DFT results

Compound  Space group  Theory  Result
monoclinic MnHfO$_4$  P2/c, monoclinic  r2SCAN+U  bulk elastic modulus 172 GPa
La2Rh4Ga3Al  P-4m2  r2SCAN meta-GGA  V/N 18.8 Å³ per atom
monoclinic Sc$_5$Mg  Cm, monoclinic  r2SCAN meta-GGA  average QTAIM atomic volume of Sc 22.5 Å3; average QTAIM atomic volume of Mg 23.8 Å3
tetragonal Ti$_4$Co$_5$Ga  P4/mmm, tetragonal  r2SCAN meta-GGA  absorptive part of the interband relative permittivity at 3 eV 26; absorptive part of the interband relative permittivity at 5 eV 10